* (010)-oriented Mg₂Rh₃Si surface [Cmmm, No. 65], 12.7 Å film: optB88-vdW WF 4.52 eV
* (001)-oriented Ni₃Si₄ surface [C2/m, No. 12], 17.9 Å film: DFT (PBEsol) WF 4.50 eV
* Co3AuSn2 [P-3m1], (10-10) surface, 11.2 Å film: r2SCAN meta-GGA WF 4.42 eV
* (100)-oriented Na₂Fe₂OSe₂ surface [I4/mmm, No. 139], 10.0 Å film: HSE12s WF 3.56 eV
* Ta₂AgF₁₂ [P1̄, No. 2], 2D form, 2 layers: DFT-LDA WF 8.68 eV
* (101)-oriented HfSb₂ surface [I4/mcm, No. 140], 4.5 Å film: DFT (PBEsol) WF 4.53 eV
* (010)-oriented PdNiSn₄ surface [P2₁/c, No. 14], 10.4 Å film: HSE06 hybrid DFT (remark: doubtful: the cells may differ in a second way, such as a distortion that only some of them made, so their differences needn't come from the stated change) WF 4.32 eV
* (001)-oriented ScAu₃ surface [Pmmn, No. 59], 10.0 Å film: DFT-LDA WF 4.82 eV
* Mo₂Se₃Te [Pm, No. 6], 2D form, 1 layer: DFT-LDA (remark: doubtful) WF 5.36 eV
* (101̄0)-oriented Ta₂Nb surface [P3̄m1, No. 164], 8.0 Å film: WC WF 3.99 eV
* HfTiMnRh, (110)-oriented slab, about 9 Å thick, with Cu for the outermost Mn: r2SCAN meta-GGA (remark: doubtful: a missing or small moment may come from starting with too little spin, or none) WF 4.06 eV
* VPt₃Zn₂, (110)-oriented slab, about 8 Å thick ({110} on the underlying tetragonal axes): r2SCAN meta-GGA WF 4.86 eV
* (101)-oriented Ba₉Ga₄ surface [I4/m, No. 87], 10.4 Å film: DFT (PBEsol) WF 2.32 eV
* Y₃C, (112̄0)-oriented slab, about 7 Å thick: DFT (PBEsol) WF 2.87 eV
* (101̄0)-oriented MgPd₃Au₃ surface [P6₃/m, No. 176], 12.8 Å film: DFT (PBEsol) WF 4.86 eV
* MgTi2C [P63/mmc], (11-20) surface, 7.7 Å film: AM05 WF 2.77 eV